Computed values

A substrate-free layer, 2.41 nm thick, parallel to the (100) plane of cobalt monosilicide (P2_13) (44 atomic planes, Co/Si-terminated top and bottom, each cut 0.87 Å above the next Co/Si plane, 300 K, J ∥ higher-σ in-plane <100> axis, site-projected within atomic spheres) was studied in DFT-r2SCAN (remark: magnetic here, unlike the bulk, perhaps spuriously; functionals differ widely on its moments), where its share of the ballistic conductance (layer 19 from the top, Si) equals 0.1 %, its share of the ballistic conductance (layer 20 from the top, Co) equals 1.7 %, its share of the ballistic conductance (layer 21 from the top, Co) equals 2.1 %, its share of the ballistic conductance (layer 22 from the top, Si) equals 0.1 %, its share of the ballistic conductance (layer 23 from the top, Si) equals 0.1 % and its share of the ballistic conductance (layer 24 from the top, Co) equals 2.1 %.
A substrate-free layer, 4.04 nm thick, parallel to the (110) plane of tungsten (Im-3m) (18-layer slab at 300 K, current in the [1-1-1] direction, from site projections within atomic spheres) was studied in DFT-r2SCAN, where its share of the ballistic conductance (layer 1 from the top) equals 10.4 %, its share of the ballistic conductance (layer 2 from the top) equals 5.0 %, its share of the ballistic conductance (layer 3 from the top) equals 5.2 %, its share of the ballistic conductance (layer 4 from the top) equals 4.9 %, its share of the ballistic conductance (layer 5 from the top) equals 4.8 % and its share of the ballistic conductance (layer 6 from the top) equals 4.8 %.
Within DFT-r2SCAN, an unsupported Ø 1.73 nm nanowire with [111] axial orientation, made of niobium metal (Im-3m) (longitudinal transport at 300 K, 37 atoms per period, from projections onto atom-centered spheres) (remark: magnetic here, unlike the bulk, perhaps spuriously; functionals differ widely on its moments; its moments gain little, and may vanish with more k-points; another spin state competes; the k-mesh may miscount a channel) is found to have a share of the ballistic conductance (on the undercoordinated atoms) of 52.0 %.
Within DFT-r2SCAN, a substrate-free layer, 4.97 nm thick, parallel to the (0001) plane of osmium (P6_3/mmc) (23-layer slab at 300 K, current in the [11-20] direction, from site projections within atomic spheres) is found to have a share of the ballistic conductance (layer 1 from the top) of 6.1 %, a share of the ballistic conductance (layer 2 from the top) of 3.9 %, a share of the ballistic conductance (layer 3 from the top) of 4.2 %, a share of the ballistic conductance (layer 4 from the top) of 4.3 %, a share of the ballistic conductance (layer 5 from the top) of 4.2 % and a share of the ballistic conductance (layer 6 from the top) of 4.1 %.